Calculated properties

[GGA-PBEsol] tetragonal Ge2 Hf1 Ti2 (1 0 0) surface (P4/mbm), 10.4 Å film: work function Φ = 4.02 eV
[BEEF-vdW] orthorhombic Au4 Ba1 Sr1 (1 0 0) surface (Immm), 7.1 Å film: average DOS within approximately ±0.2 eV of the Fermi level = 0.315 states/eV per atom
[SevenNet-l3i5 (machine-learned potential)] rhombohedral Co2 Ni2 Pd1 (R3m): bulk modulus B = 191 GPa
[MS0] monoclinic Cd2 Pb1 Sn2 Te5 (Cm) (remark: doubtful: it includes the strain energy of another functional's geometry): formation enthalpy = -0.27 eV atom⁻¹